Computed values

orthorhombic antipolar ZrO2 (space group No. 61, Pbca) containing yttrium on 6.25% of its cation sites and charge-balancing oxygen vacancies on 1.56% of its O sites, lattice-matched to the polar phase's (111) plane under +2% biaxial strain, own minimum-energy orientation, cation disorder from a single Zr30Y2O63 SQS; r2SCAN (remark: not checked against measurements); energy relative to the polar Pca21 film: 1.0 meV per formula unit
gaseous Rh(iPr-amd)(CO)⁺, doublet, cation of: carbonyl(N,N'-diisopropylacetamidinato)rhodium; ωB97X-D3(BJ); zero-point energy: 6.926 eV